Within PBEsol, randomly placed N atoms on Si sites in TiSi (Pnma) (6.2 per 100 lattice sites, or 12% of the Si sites) (remark: many defects may have changed form on relaxing) is found to have a typical nearest-neighbor distance d(N–N) of 3.44 angstrom, a typical shortest N–Si distance for each N atom of 2.89 angstrom, a typical shortest N–Ti distance for each N atom of 1.94 angstrom, a typical nearest-neighbor distance d(Si–Si) of 2.38 angstrom, a typical shortest Si–Ti distance for each Si atom of 2.51 angstrom and a typical nearest-neighbor distance d(Ti–Ti) of 3.02 angstrom.